First-principles data

We ran ωB97M-V//r²SCAN+rVV10 with a CCSD(T) cluster correction on the etch step (*O)SiF3 + HF(g) + NH3(g) → *OH + NH3(g) + SiF4(g) (HF breaking the last Si-O back bond, with NH3 as the proton's relay; once the site has reacted with 2 HF) on hydroxylated α-cristobalite SiO$_{2}$(101) with 4.9 single silanols per nm² (A = 1.63 nm² per surface cell) (remark: r2SCAN+rVV10 missed its lab check on barriers; a higher saddle may lie on the way; a lower path may exist) and found that its E$_{a}$ from the adsorbed state is 0.87 eV, its TS energy relative to separated reactants is -0.72 eV, its E$_{a}$,rev (from an intermediate) is 0.54 eV and its max_(i<j) (E$_{j}$ − E$_{i}$) along the reaction path, including desorption is 1.50 eV. When the reaction N2H4 → NHNH2* + H* (dissociative adsorption) on bare p(2×2) reconstruction of Ge(100), dimers buckled (lateral cell area of 1.28 nm²) is calculated with RPBE//r²SCAN+rVV10 (remark: r2SCAN+rVV10 missed its lab check on barriers), the E$_{a}$ from the adsorbed state is 1.25 eV, the transition state energy with respect to the isolated reactants is 0.62 eV and the backward reaction barrier is 0.78 eV.